Within HSE, F_O in amorphous In-Zn oxide (In:Zn = 2:1) (mean over 3 sites with 4 In around the replaced O) (remark: a learned potential made the glass; not checked against measurements; the sites that gave a value needn't be typical) is found to have a reaction energy of filling the O vacancy (negative if favourable) (from ½F2, charge 0 when empty and +1 when filled, Fermi level at the conduction band minimum) of -4.73 eV.

one Cl atom replacing one O atom in a-InGaZnO4 at a reduced density of 4.75 g/cm³ (avg. over sites) was studied in r²SCAN (remark: a learned potential made the glass; not checked against measurements; the sites that gave a value needn't be typical), where its reaction energy of filling the O vacancy (negative if favourable) (from ½Cl2, charge 0 when empty and +1 when filled, Fermi level at the conduction band minimum) equals -2.14 eV and its reaction energy of filling the O vacancy (negative if favourable) (from ½Cl2, charge +2 when empty and +1 when filled, Fermi level at the conduction band minimum) equals -2.58 eV.

N_O in amorphous In-Ga oxide (In:Ga = 3:1) (O site, first-shell In at 2.15, 2.16, 2.17 and 2.21 Å in the undefected cell) was studied in r²SCAN (remark: a learned potential made the glass; not checked against measurements, and a related check on crystals missed; one site in one model), where its reaction energy of filling the O vacancy (negative if favourable) (from ½N2, charge 0 when empty and -1 when filled, Fermi level at the conduction band minimum) equals -0.10 eV and its reaction energy of filling the O vacancy (negative if favourable) (from ½N2, charge +2 when empty and -1 when filled, Fermi level at the conduction band minimum) equals 0.24 eV.

N on O's site in amorphous In-Ga-Zn oxide (In:Ga:Zn = 2:1:2) (at an O site originally bonded to Zn at 2.01 Å, In at 2.08 Å, In at 2.19 Å, In at 2.24 Å) was studied in DD-PBE0 (remark: a learned potential made the glass; not checked against measurements, and a related check on crystals missed; one site in one model), where its reaction energy of filling the O vacancy (negative if favourable) (from ½N2, charge 0 when empty and -1 when filled, Fermi level at the conduction band minimum) equals -0.09 eV and its reaction energy of filling the O vacancy (negative if favourable) (from ½N2, charge +2 when empty and -1 when filled, Fermi level at the conduction band minimum) equals -2.12 eV.

Within HSE06 (relaxed in HSE06), F on O's site in amorphous In-Zn oxide (In:Zn = 1:2) (mean over sites) (remark: a learned potential made the glass; not checked against measurements; the sites that gave a value needn't be typical) is found to have a reaction energy of filling the O vacancy (negative if favourable) (from ½F2, charge 0 when empty and +1 when filled, Fermi level at the conduction band minimum) of -4.34 eV.

Within HSE, N on O's site in amorphous Ga-Zn oxide (Ga:Zn = 1:5) (at an O site originally bonded to Ga at 1.80 Å, Ga at 1.82 Å, Zn at 1.96 Å) (remark: a learned potential made the glass; not checked against measurements, and a related check on crystals missed; one site in one model) is found to have a reaction energy of filling the O vacancy (negative if favourable) (from ½N2, charge 0 when empty and -1 when filled, Fermi level at the conduction band minimum) of 0.38 eV and a reaction energy of filling the O vacancy (negative if favourable) (from ½N2, charge +2 when empty and -1 when filled, Fermi level at the conduction band minimum) of -1.25 eV.

Within HISS, F on O's site in amorphous Ga-Zn oxide (Ga:Zn = 1:1) (at an O site originally bonded to Ga at 1.89 Å, Zn at 1.94 Å, Zn at 1.97 Å, Zn at 2.05 Å) (remark: a learned potential made the glass; not checked against measurements; one site in one model; includes a lasting rearrangement of the glass) is found to have a reaction energy of filling the O vacancy (negative if favourable) (from ½F2, charge 0 when empty and +1 when filled, Fermi level at the conduction band minimum) of -3.54 eV and a reaction energy of filling the O vacancy (negative if favourable) (from ½F2, charge +2 when empty and +1 when filled, Fermi level at the conduction band minimum) of -6.24 eV.

Within HISS, N_O in amorphous Ga-Zn oxide (Ga:Zn = 5:1) (in place of an O atom that had three Ga nearest neighbors at 1.79, 1.88 and 1.91 Å) (remark: a learned potential made the glass; not checked against measurements, and a related check on crystals missed; one site in one model) is found to have a reaction energy of filling the O vacancy (negative if favourable) (from ½N2, charge 0 when empty and -1 when filled, Fermi level at the conduction band minimum) of -0.90 eV.

the O-site F dopant in a-In2O3 (O site, first-shell In at 2.15, 2.17, 2.20 and 2.33 Å in the undefected cell) was studied in HSE (remark: a learned potential made the glass; not checked against measurements; one site in one model), where its reaction energy of filling the O vacancy (negative if favourable) (from ½F2, charge 0 when empty and +1 when filled, Fermi level at the conduction band minimum) equals -4.32 eV and its reaction energy of filling the O vacancy (negative if favourable) (from ½F2, charge +2 when empty and +1 when filled, Fermi level at the conduction band minimum) equals -3.82 eV.

Within r²SCAN, the N_O defect in a-In-Ga-Zn-O with a cation ratio of In:Ga:Zn = 1:3:2 (at an O site with original bond lengths of 1.86, 1.87 and 2.19 Å (Ga–O) and 2.30 Å (In–O)) (remark: a learned potential made the glass; not checked against measurements, and a related check on crystals missed; one site in one model) is found to have a reaction energy of filling the O vacancy (negative if favourable) (from ½N2, charge 0 when empty and -1 when filled, Fermi level at the conduction band minimum) of 0.19 eV and a reaction energy of filling the O vacancy (negative if favourable) (from ½N2, charge +2 when empty and -1 when filled, Fermi level at the conduction band minimum) of 0.16 eV.

N_O in amorphous In-Ga oxide (In:Ga = 1:5) (in place of an O atom that had three Ga nearest neighbors at 1.85, 1.90 and 1.91 Å) was studied in HSE (remark: a learned potential made the glass; not checked against measurements, and a related check on crystals missed; one site in one model), where its reaction energy of filling the O vacancy (negative if favourable) (from ½N2, charge 0 when empty and -1 when filled, Fermi level at the conduction band minimum) equals -1.87 eV and its reaction energy of filling the O vacancy (negative if favourable) (from ½N2, charge +2 when empty and -1 when filled, Fermi level at the conduction band minimum) equals -2.41 eV.

the O-site F dopant in a-Ga2O3 (in place of an O atom that had three Ga nearest neighbors at 1.81, 1.87 and 1.92 Å) was studied in HSE06 (relaxed in HSE06) (remark: a learned potential made the glass; not checked against measurements; one site in one model), where its reaction energy of filling the O vacancy (negative if favourable) (from ½F2, charge 0 when empty and +1 when filled, Fermi level at the conduction band minimum) equals -3.56 eV and its reaction energy of filling the O vacancy (negative if favourable) (from ½F2, charge +2 when empty and +1 when filled, Fermi level at the conduction band minimum) equals -4.75 eV.

Cl on O's site in amorphous In-Ga-Zn oxide (In:Ga:Zn = 4:1:1) (at an O site originally bonded to In at 2.12 Å, In at 2.15 Å, In at 2.17 Å, In at 2.20 Å) was studied in HSE (remark: a learned potential made the glass; not checked against measurements; one site in one model), where its reaction energy of filling the O vacancy (negative if favourable) (from ½Cl2, charge 0 when empty and +1 when filled, Fermi level at the conduction band minimum) equals -1.61 eV and its reaction energy of filling the O vacancy (negative if favourable) (from ½Cl2, charge +2 when empty and +1 when filled, Fermi level at the conduction band minimum) equals -0.32 eV.

the N_O defect in a-In-Ga-Zn-O with a cation ratio of In:Ga:Zn = 1:4:1 (where the host O atom was bonded to Zn at 1.96 and 1.98 Å, to Ga at 2.02 Å and to In at 2.17 Å) was studied in DD-PBE0 (remark: a learned potential made the glass; not checked against measurements, and a related check on crystals missed; one site in one model), where its reaction energy of filling the O vacancy (negative if favourable) (from ½N2, charge 0 when empty and -1 when filled, Fermi level at the conduction band minimum) equals -0.84 eV and its reaction energy of filling the O vacancy (negative if favourable) (from ½N2, charge +2 when empty and -1 when filled, Fermi level at the conduction band minimum) equals -2.16 eV.

F on O's site in amorphous In-Ga oxide (In:Ga = 1:1) (at an O site originally bonded to Ga at 1.83 Å, In at 2.09 Å, In at 2.10 Å) was studied in HSE06 (relaxed in HSE06) (remark: a learned potential made the glass; not checked against measurements; one site in one model), where its reaction energy of filling the O vacancy (negative if favourable) (from ½F2, charge +2 when empty and +1 when filled, Fermi level at the conduction band minimum) equals -3.87 eV.

the N_O defect in a-In-Ga-Zn-O with a cation ratio of In:Ga:Zn = 5:1:3 (oxygen site, original nearest neighbors: Ga 1.85 Å, Zn 1.94 Å, Zn 1.95 Å) was studied in r²SCAN (remark: a learned potential made the glass; not checked against measurements, and a related check on crystals missed; one site in one model), where its reaction energy of filling the O vacancy (negative if favourable) (from ½N2, charge 0 when empty and -1 when filled, Fermi level at the conduction band minimum) equals -0.36 eV and its reaction energy of filling the O vacancy (negative if favourable) (from ½N2, charge +2 when empty and -1 when filled, Fermi level at the conduction band minimum) equals 0.16 eV.

Within DD-PBE0, the N_O defect in a-In-Ga-Zn-O with a cation ratio of In:Ga:Zn = 5:1:6 (threefold O site in the pristine host, with Ga at 1.83 Å, Zn at 1.90 Å and In at 2.20 Å) (remark: a learned potential made the glass; not checked against measurements, and a related check on crystals missed; one site in one model) is found to have a reaction energy of filling the O vacancy (negative if favourable) (from ½N2, charge 0 when empty and -1 when filled, Fermi level at the conduction band minimum) of 1.12 eV and a reaction energy of filling the O vacancy (negative if favourable) (from ½N2, charge +2 when empty and -1 when filled, Fermi level at the conduction band minimum) of 1.61 eV.

Within HSE06 (relaxed in HSE06), N on O's site in amorphous In-Ga-Zn oxide (In:Ga:Zn = 3:1:1) (at an O site originally bonded to Ga at 1.83 Å, In at 2.07 Å, In at 2.20 Å) (remark: a learned potential made the glass; not checked against measurements, and a related check on crystals missed; one site in one model) is found to have a reaction energy of filling the O vacancy (negative if favourable) (from ½N2, charge 0 when empty and -1 when filled, Fermi level at the conduction band minimum) of 1.49 eV and a reaction energy of filling the O vacancy (negative if favourable) (from ½N2, charge +2 when empty and -1 when filled, Fermi level at the conduction band minimum) of 1.31 eV.

the N_O defect in a-In-Ga-Zn-O with a cation ratio of In:Ga:Zn = 1:2:1 (at an O site with original bond lengths of 1.93, 1.94 and 2.01 Å (Zn–O) and 2.02 Å (Ga–O)) was studied in DD-PBE0 (remark: a learned potential made the glass; not checked against measurements, and a related check on crystals missed; one site in one model), where its reaction energy of filling the O vacancy (negative if favourable) (from ½N2, charge 0 when empty and -1 when filled, Fermi level at the conduction band minimum) equals 0.15 eV and its reaction energy of filling the O vacancy (negative if favourable) (from ½N2, charge +2 when empty and -1 when filled, Fermi level at the conduction band minimum) equals -0.43 eV.

the Cl_O defect in a-In-Ga-Zn-O with a cation ratio of In:Ga:Zn = 4:2:3 (O site originally coordinated by Zn (2.08 Å) and three In (2.11, 2.18 and 2.21 Å)) was studied in HISS (remark: a learned potential made the glass; not checked against measurements; one site in one model), where its reaction energy of filling the O vacancy (negative if favourable) (from ½Cl2, charge 0 when empty and +1 when filled, Fermi level at the conduction band minimum) equals -1.39 eV and its reaction energy of filling the O vacancy (negative if favourable) (from ½Cl2, charge +2 when empty and +1 when filled, Fermi level at the conduction band minimum) equals -1.76 eV.

Within HSE, F_O in amorphous In-Ga oxide (In:Ga = 1:2) (average of 3 substituted O sites with 1 In and 2 Ga neighbors) (remark: a learned potential made the glass; not checked against measurements) is found to have a reaction energy of filling the O vacancy (negative if favourable) (from ½F2, charge 0 when empty and +1 when filled, Fermi level at the conduction band minimum) of -4.40 eV and a reaction energy of filling the O vacancy (negative if favourable) (from ½F2, charge +2 when empty and +1 when filled, Fermi level at the conduction band minimum) of -4.05 eV.

Within HSE06 (relaxed in HSE06), F_O in amorphous In-Ga oxide (In:Ga = 2:1) (on a fourfold-coordinated O site with Ga (1.87, 1.89 Å) and In (2.41, 2.47 Å) neighbors in the defect-free host) (remark: a learned potential made the glass; not checked against measurements; one site in one model) is found to have a reaction energy of filling the O vacancy (negative if favourable) (from ½F2, charge 0 when empty and +1 when filled, Fermi level at the conduction band minimum) of -4.34 eV.